| formula | system | theory | remark | result |
|---|---|---|---|---|
| H3PO4-mediated Y–O bond scission in the Y2O3 model cluster YCl2(H2O)-OY(OH)2(H2O) in water | 3 further explicit waters, etchant at 1 mol/L, a path on which the metal first binds the new group | ωB97M-V/SMD//B3LYP-D4 | this method missed its lab check; the change with temperature is unreliable; the metal has fewer neighbors than in many solids, so may react far more easily than its film; the metal may hold too few waters; ωB97M-V's barriers on metals are below measured ones; forms with a further bridge, which can be much lower, were left out | activation free energy at 80 °C (largest rise from the reactants or any earlier minimum) 48.7 kJ/mol; log10 k (Eyring, per bond, k in s⁻¹, 80 °C, 1 M etchant) 5.7; activation free energy at 160 °C (largest rise from the reactants or any earlier minimum) 49.5 kJ/mol; log10 k (Eyring, per bond, k in s⁻¹, 160 °C, 1 M etchant) 7.0 |
| the aqueous cleavage of the Si-H bond of SiH(SiH3)2-H (a cluster model of silicon) by F⁻ | 1 further explicit water, etchant at 1 mol/L, associative path | ωB97M-V/SMD//B3LYP-D4 | this method missed its lab check; the change with temperature is unreliable; with so few waters the separated reactants lie too high, so the etchant seems too reactive | activation free energy at 80 °C (largest rise from the reactants or any earlier minimum) 78.2 kJ/mol; log10 k (Eyring, per bond, k in s⁻¹, 80 °C, 1 M etchant) 1.3 |
| aqueous cleavage of the Si-O bond of Si(OH)2(O⁻)-OSiH3 (a cluster model of SiO2 in an alkali) by acid hydrolysis with H3O⁺ | 3 further explicit waters, etchant at 1 mol/L, associative path | ωB97M-V/SMD//B3LYP-D4 | this method missed its lab check; the change with temperature is unreliable | activation free energy at 80 °C (largest rise from the reactants or any earlier minimum) 77.7 kJ/mol; log10 k (Eyring, per bond, k in s⁻¹, 80 °C, 1 M etchant) 1.4; activation free energy at 160 °C (largest rise from the reactants or any earlier minimum) 81.2 kJ/mol; log10 k (Eyring, per bond, k in s⁻¹, 160 °C, 1 M etchant) 3.2 |
| aqueous cleavage of the Sn-O bond of Sn(OH)3-OGa(OH)2(H2O) (a cluster model of an oxide of In, Ga, Zn or Sn, such as IGZO or ITO) by HF with H3O⁺ | 3 further explicit waters, etchant at 1 mol/L, its parts already together, a path on which the metal first binds the new group | ωB97M-V/SMD//B3LYP-D4 | this method missed its lab check; the change with temperature is unreliable; the metal has fewer neighbors than in many solids, so may react far more easily than its film; the metal may hold too few waters; ωB97M-V's barriers on metals are below measured ones; forms with a further bridge, which can be much lower, were left out | activation free energy at 80 °C (largest rise from the reactants or any earlier minimum) 59.3 kJ/mol; per-bond log10 TST rate (rate in s⁻¹) for 1 M preassociated etchant at T = 80 °C 4.1 |
| aqueous cleavage of the Ge-Ge bond of Ge(OGeH3)3-GeH3 (a cluster model of germanium under its native oxide) by water | 3 further explicit waters, in pure water, associative path | ωB97M-V/SMD//B3LYP-D4 | this method missed its lab check; the change with temperature is unreliable; ωB97M-V's barriers for Ge and SiGe are far above those from measured etch rates | activation free energy at 80 °C (largest rise from the reactants or any earlier minimum) 165.8 kJ/mol; log₁₀(k_TST/s⁻¹) per bond (pure H₂O, 80 °C) -11.7; activation free energy at 160 °C (largest rise from the reactants or any earlier minimum) 181.0 kJ/mol; log₁₀(k_TST/s⁻¹) per bond (pure H₂O, 160 °C) -8.9 |
| Ge–Ge bond scission by OH⁻ in water for the germanium model cluster GeF3–GeH3 | 3 further explicit waters, etchant at 1 mol/L, associative path | ωB97M-V/SMD//B3LYP-D4 | this method missed its lab check; the change with temperature is unreliable; ωB97M-V's barriers for Ge and SiGe are far above those from measured etch rates | activation free energy at 80 °C (largest rise from the reactants or any earlier minimum) 138.8 kJ/mol; log10 k (Eyring, per bond, k in s⁻¹, 80 °C, 1 M etchant) -7.7 |
| aqueous cleavage of the Si-Cl bond of Si(OSiH3)3-Cl (a cluster model of SiO2 with leftover Cl) by HF | 3 further explicit waters, etchant at 1 mol/L, direct path with no adduct | ωB97M-V/SMD//B3LYP-D4 | this method missed its lab check; the change with temperature is unreliable | activation free energy at 80 °C (largest rise from the reactants or any earlier minimum) 62.2 kJ/mol; log10 k (Eyring, per bond, k in s⁻¹, 80 °C, 1 M etchant) 3.7 |
| the aqueous cleavage of the Si-N bond of Si(NH2)2(OH)-NHSiH3 (a cluster model of silicon nitride) by water (helped by NH4⁺) | 3 further explicit waters, etchant at 1 mol/L, associative path | ωB97M-V/SMD//B3LYP-D4 | this method missed its lab check; the change with temperature is unreliable; ωB97M-V's Si-N barriers are far below those from measured etch rates | activation free energy at 80 °C (largest rise from the reactants or any earlier minimum) 53.4 kJ/mol; log10 k (Eyring, per bond, k in s⁻¹, 80 °C, 1 M etchant) 5.0 |
| the aqueous cleavage of the Ge-Si bond of Ge(GeH3)(SiH3)(OH)-SiH3 (a cluster model of SiGe) by F⁻ | 3 further explicit waters, etchant at 1 mol/L, direct path with no adduct | ωB97M-V/SMD//B3LYP-D4 | this method missed its lab check; the change with temperature is unreliable; rough, as its top isn't a saddle; ωB97M-V's barriers for Ge and SiGe are far above those from measured etch rates | activation free energy at 80 °C (largest rise from the reactants or any earlier minimum) 151.1 kJ/mol; log10 k (Eyring, per bond, k in s⁻¹, 80 °C, 1 M etchant) -9.5 |
| Ge-O bond breaking by H2O, with assistance from NH3, in the water-solvated Ge(OH)3-OGe(OH)3 cluster model of GeO2 | 3 further explicit waters, etchant at 1 mol/L, associative path | ωB97M-V/SMD//B3LYP-D4 | this method missed its lab check; the change with temperature is unreliable | activation free energy at 80 °C (largest rise from the reactants or any earlier minimum) 46.2 kJ/mol; log10 k (Eyring, per bond, k in s⁻¹, 80 °C, 1 M etchant) 6.0 |
| the aqueous cleavage of the Si-H bond of Si(OSiH3)3-H (a cluster model of silicon's native oxide) by OH⁻ | 3 further explicit waters, etchant at 1 mol/L, associative path | ωB97M-V/SMD//B3LYP-D4 | this method missed its lab check; the change with temperature is unreliable | activation free energy at 80 °C (largest rise from the reactants or any earlier minimum) 57.0 kJ/mol; log10 k (Eyring, per bond, k in s⁻¹, 80 °C, 1 M etchant) 4.4 |
| the aqueous cleavage of the Si-H bond of Si(GeH3)(OH)2-H (a cluster model of SiGe) by F⁻ | 3 further explicit waters, etchant at 1 mol/L, associative path | ωB97M-V/SMD//B3LYP-D4 | this method missed its lab check; the change with temperature is unreliable | activation free energy at 80 °C (largest rise from the reactants or any earlier minimum) 80.3 kJ/mol; log10 k (Eyring, per bond, k in s⁻¹, 80 °C, 1 M etchant) 1.0 |
| HF-mediated Sn–O bond scission in the SnO2 model cluster Sn(OH)3-OSn(OH)3 in water | 2 further explicit waters, etchant at 1 mol/L, a path on which the metal first binds the new group | ωB97M-V/SMD//B3LYP-D4 | this method missed its lab check; the change with temperature is unreliable; the metal has fewer neighbors than in many solids, so may react far more easily than its film; the metal may hold too few waters; ωB97M-V's barriers on metals are below measured ones; forms with a further bridge, which can be much lower, were left out | activation free energy at 80 °C (largest rise from the reactants or any earlier minimum) 44.0 kJ/mol; log10 k (Eyring, per bond, k in s⁻¹, 80 °C, 1 M etchant) 6.4 |
| the aqueous cleavage of the Si-O bond of Si(OH)3-OH by HF | 3 further explicit waters, etchant at 1 mol/L, associative path | ωB97M-V/SMD//B3LYP-D4 | this method missed its lab check; the change with temperature is unreliable | activation free energy at 80 °C (largest rise from the reactants or any earlier minimum) 74.7 kJ/mol; log10 k (Eyring, per bond, k in s⁻¹, 80 °C, 1 M etchant) 1.8 |
| H3O⁺-mediated hydrolysis of the Si–C bond of the SiC or SiCO model cluster SiF3-CH(SiH3)2 in water | 3 further explicit waters, etchant at 1 mol/L, associative path | ωB97M-V/SMD//B3LYP-D4 | this method missed its lab check; the change with temperature is unreliable; probably too high, as the hydronium must stay beside the bond | activation free energy at 80 °C (largest rise from the reactants or any earlier minimum) 199.7 kJ/mol; log10 k (Eyring, per bond, k in s⁻¹, 80 °C, 1 M etchant) -16.7; activation free energy at 160 °C (largest rise from the reactants or any earlier minimum) 217.9 kJ/mol; log10 k (Eyring, per bond, k in s⁻¹, 160 °C, 1 M etchant) -13.3 |
| the aqueous cleavage of the Si-O bond of Si(CH3)(OH)2-OSiH3 (a cluster model of a low-k organosilicate) by HCl | 3 further explicit waters, etchant at 1 mol/L, its parts already together, associative path | ωB97M-V/SMD//B3LYP-D4 | this method missed its lab check; the change with temperature is unreliable | activation free energy at 80 °C (largest rise from the reactants or any earlier minimum) 93.0 kJ/mol; per-bond log10 TST rate (rate in s⁻¹) for 1 M preassociated etchant at T = 80 °C -0.9 |